DFT results

| Crystal | Symmetry | System | Method | Computed band gap [eV] |
|---|---|---|---|---|
| BaMnFeAs2 | I-4m2 | (100) surface, 5.9 Å film | PBEsol+DMFT | 0.00 |
| tetragonal WPd8 | I4/mmm | - | SG4 | 0.00 |
| orthorhombic Zr5CN4 | Immm | (010) surface plane, film 6.9 angstroms in thickness | DFT-HSE06 | 0.00 |
| Zr2SbP | P63/mmc | (11-20) surface, 9.5 Å film | DFT-HSE06 | 0.00 |
| trigonal Cs3F2Cl | P-3m1 | - | DFT-HSE06 | 6.28 |
| rhombohedral LuScO2 | R-3m | (11-20) surface plane, film 6.9 angstroms in thickness | DFT-PBEsol | 0.00 |
| MnFe2Ni | P4mm | (110) surface, 3.4 Å film | DFT-HSE06 | 0.00 |
| monoclinic Bi2Sb4S4Te5 | Cm | 2D sheet, 2-layer-thick film | HSE06+D3(BJ) | 0.69 |
| monoclinic CaInO2Cl | C2/m | (100) surface plane, film 16.2 angstroms in thickness | DFT-HSE06 | 3.35 |
| hexagonal Ti4CrAlC2 | P-6m2 | - | DFT-HSE06 | 0.00 |
| Sr2IrGa2 | C2/m | (010) surface, 8.7 Å film | DFT-HSE06 | 0.00 |
| Hf2RuSi2 | C2/m | - | HISS | 0.00 |